Simulation summary

DFT-PBE gives wolframite-type ScTaO4 (P2/c) (-1% uniaxial strain along [100]) a maximum distance from Sc to its first-shell neighbors of 2.187 angstrom and a mean transverse strain ε_trans of 0.386 %. DFT-PBEsol predicts that ScGaAl2N4 (Cm) (-3% uniaxial deformation along [010]) has a maximum distance from Sc to its first-shell neighbors of 2.082 angstrom and a mean transverse strain ε_trans of 0.807 %. DFT-PBE predicts that ScInN2 (C2/m) (+0.8% uniaxial deformation along [001]) has a maximum distance from Sc to its first-shell neighbors of 2.338 angstrom and a mean transverse strain ε_trans of -0.186 %. DFT (LDA) predicts that Sc2ZrAs2Se2 (Pmmm) (biaxial ε_∥ = -2%, (001) plane) has a maximum distance from Sc to its first-shell neighbors of 2.668 angstrom and a (001) out-of-plane strain of 0.533 %.